{"formula": "ThAsS", "sg": "P4/nmm", "xc": "r2SCAN+rVV10", "ρ [g cm⁻³]": 8.41, "E_compound − E_competing phases [meV/atom]": 19, "E_coh [eV per atom]": 5.95, "DOS at the Fermi level [per eV per atom]": 0.33}